At the r²SCAN+SOC level, neutral antisite aluminum on the gallium sublattice (site 1 of 3) in Ga3Al4P2As5 (R3m) (56-atom cell, from the pure elements) (remark: doubtful: it includes the strain energy of another functional's geometry) shows a defect formation enthalpy ΔHf of -0.36 eV.
At the HSE06 level, the (0001) surface of MnNi3 (P6_3/mmc) (4.0 Å film) (remark: doubtful) shows a work function Φ of 4.05 eV.
According to r²SCAN+SOC, vanadium incorporated on the niobium sublattice (site 2 of 2) in NbIr (Pmma) (1 in 12) (remark: doubtful: it includes the strain energy of another functional's geometry) has a ΔE_sub of 0.21 eV.
At the GGA-PBEsol level, the (010) surface of Ba2HgPSb (P2_1/m) (11.7 Å film) shows a calculated band gap of 0.57 eV.
According to GGA-PBEsol, Sc4AsSe3 (I4/mmm) has an electronic density of states near the Fermi level (within about 0.4 eV) of 0.498 states/eV per atom.
At the HSE06 level, neutral copper in an interstitial position in Ge5Si (C2) (48-atom cell, Si-rich) (remark: doubtful: it includes the strain energy of another functional's geometry) shows a defect formation enthalpy ΔHf of 1.09 eV.
According to GGA-PBEsol, K4Ag2SbBi (Amm2) has a volume of 33.7 Å³/atom.
According to r²SCAN+rVV10, a two-dimensional (2D) nanosheet of Li2OsCl6 (R-3) (1 layer) has a magnetic moment per atom of 0.22 μB per atom.
According to r²SCAN, chromium incorporated on the ruthenium sublattice (site 1 of 2) in PbSnRu2O6 (R3) (1 in 6) has a ΔE_sub of -3.69 eV.
At the EAM (force field) level, the (001) surface of Ag4Cu (P4/nmm) (19.1 Å film) shows a γ_surf of 0.97 J m-2.
At the GGA-PBEsol level, ruthenium incorporated on the niobium sublattice in rock salt columbium carbide (1 in 16) shows an electronic density of states near the Fermi level (within about 0.4 eV) of 0.409 states/eV per atom.
According to LDA, Sc2SbTe (R-3m) has an electronic density of states near the Fermi level (within about 0.4 eV) of 0.551 states/eV per atom.
According to AM05, Sn2GeTe3Se (Cm) (remark: doubtful: it includes the strain energy of another functional's geometry) has a mixing energy relative to Sn2GeTe4 and Sn2GeSe4 in the C2/m structure of -1.453 meV/atom.
At the r²SCAN+SOC level, the (11-20) surface of Sc4InBiN2 (P-6m2) (4.9 Å film) shows a work function Φ of 3.51 eV.
According to GGA-PBEsol, Tl4C2Se5S (P1) has a calculated band gap of 1.07 eV.
At the r²SCAN+SOC level, the (001) surface of Sc2GeTe4 (P-1) (12.8 Å film) shows an ionisation energy of 5.02 eV.
According to rev-vdW-DF2, palladium incorporated on the rhodium sublattice in NbRh (P4/mmm) (25% Pd) has an electronic density of states near the Fermi level (within about 0.4 eV) of 0.836 states/eV per atom.
At the HSE06 level, a neutral O vacancy (site 3 of 4) in KIO3 (R3) (40-atom cell) shows a calculated width of the largest electronic gap close to EF of 3.122 eV and a calculated ε(lowest unoccupied) − ε(highest occupied) of 3.122 eV. In experiments on undoped KIO3 (P1), the optical gap is 4.02 eV (single crystal, 298 K, optical absorption edge).
According to HSE06, Tl substituting for In in BiInO3 (Pnma) (12.5% Tl) has a lattice parameter a of 6.062 angstrom, a b-axis length of 8.124 angstrom, a cell length c of 5.603 angstrom, a doped-site bond distance d_avg, averaged over the 6 nearest neighbours of 2.261 angstrom and a volume change per atom of 0.933 %.
According to r²SCAN, the (010) surface of CuHg2InSe4 (Cm) (8.4 Å film) has a CBM depth below vacuum of 4.39 eV.
At the r²SCAN+rVV10 level, Cr substituting for Ga in chalcopyrite CuGaTe2 (I-42d) (1 in 10) shows a cell spin magnetic moment of 3.003 Bohr magnetons and a maximum atom-resolved spin moment of 3.660 Bohr magnetons.
At the GGA-PBEsol level, Fe2CoAl (Pmmm) shows an electronic density of states near the Fermi level (within about 0.4 eV) of 0.815 states/eV per atom, a spin polarization near EF of -9.22 % and a maximum atom-resolved spin moment of 2.478 Bohr magnetons.
At the rev-vdW-DF2 level, ZrTeSe4 (P2/m) shows a bulk modulus of 32 GPa.
At the GGA-PBEsol level, Si substituting for Ga (site 1 of 3) in Sr2Ir3PtGa4 (P-4m2) (1 in 16) shows a ΔE_sub of -0.61 eV.
At the r²SCAN level, the (11-20) surface of Y4CuZn2Ga (R-3m) (7.4 Å film) shows a work function Φ of 3.65 eV.
According to PET-OMat-S (machine-learned potential), a neutral vacant tungsten site (next to 5 Mo and 3 W) in W4Mo3 (R3m) (28-atom cell, Mo-rich) has a defect formation enthalpy ΔHf of 3.05 eV.
According to r²SCAN, the (110) surface of Sc2InAlN4 (P4mm) (8.9 Å film) has a CBM depth below vacuum of 2.67 eV.
At the r²SCAN+D3(BJ) level, the (010) surface of Ba2Ag2Sn (C2/c) (9.4 Å film) shows a calculated band gap of 0.00 eV.
According to r²SCAN+rVV10, YFeC (P4_2/mmc) has an electronic density of states near the Fermi level (within about 0.4 eV) of 0.644 states/eV per atom, a spin polarization near EF of -45.47 % and a maximum atom-resolved spin moment of 1.877 Bohr magnetons.
According to MACE-MPA-0 (machine-learned potential), the (100) surface of FeCoGa (I4mm) (4.3 Å film) has a γ_surf of 1.97 J m-2.
At the WC level, MnCo6P4 (P-6m2) shows an electronic density of states near the Fermi level (within about 0.4 eV) of 0.611 states/eV per atom, a spin polarization near EF of -26.54 % and a maximum atom-resolved spin moment of 3.487 Bohr magnetons.
According to r²SCAN, zirconium monogermanide (Cmcm) has an electronic density of states near the Fermi level (within about 0.4 eV) of 0.366 states/eV per atom.